At the r2SCAN level, TiNi3-type ThPd3 (space group P63/mmc) shows a compression modulus of 149 GPa.
At the r2SCAN+rVV10 level, STa6 (space group No. 2) shows a magnetization M of 0.00 μB/atom.
At the r2SCAN+rVV10 level, the KMo3Te3 (12-30) surface (space group No. 176) shows an electron work function of 3.73 eV.
According to r2SCAN, the Ca3Ge3Pd (021) surface (space group No. 63) (remark: on (021), next to Ca and Pd) has a r2SCAN final-state (FS) energy of H2 split into neighbouring adsorbates of -0.34 eV.
At the r2SCAN+rVV10 level, Ca5Al2Sb6 (space group Pbam) shows a density ρ of 4.35 g cm⁻³, an energy above the convex hull of competing phases of -20 meV per atom and an atomisation energy per atom of 3.66 eV/atom. Experimentally, Ca5Al2Sb6 (Pbam) has a density of 4.31 g/cm³ (theoretical density from unit cell).
At the r2SCAN level, the (0001) surface of TlS (space group R-3m) shows an ionization energy of 4.41 eV.
According to r2SCAN for the defects, against the other code's G0W0 band edges, Ruddlesden–Popper Li2O7SrTa2 (space group No. 63) has a p-type pinning level above the G0W0 valence band edge of 2.21 eV and an n-type Fermi-level limit below the G₀W₀ conduction band edge of -0.59 eV.
According to r2SCAN, harmonic, O5PaSb (space group No. 15) has a lowest Γ-point optical phonon frequency (r2SCAN, negative if imaginary) of 87 cm-1, a highest zone-centre mode frequency from r²SCAN, neglecting LO–TO splitting of 833 cm-1, a softest cell-doubling zone-boundary phonon in r2SCAN (imaginary frequencies given as negative) of 60 cm-1, a frequency of the most unstable phonon mode from r2SCAN (negative, or 0 if all modes are stable) of 0 cm-1, a r²SCAN maximum phonon frequency ω_max of 903 cm-1 and a ⟨ω_ph⟩ (r2SCAN) of 355 cm-1.
At the r2SCAN level, CaGe2O5 (space group P-1) shows a compression modulus of 135 GPa.
At the r2SCAN+rVV10 level, Co2Nb4PdSe12 (space group No. 12) shows an atomic volume of 21.3 Å3/atom.
At the r2SCAN level, the GePd5Sc (112) surface (space group No. 123) (remark: on (112), S next to Pd, H to Pd and Sc) shows a r2SCAN final-state (FS) energy of H2S split into neighbouring adsorbates of -1.60 eV.
At the r2SCAN level, the GaLaPd2 (001) surface (space group No. 62) shows a surface energy of 1.15 J/m2.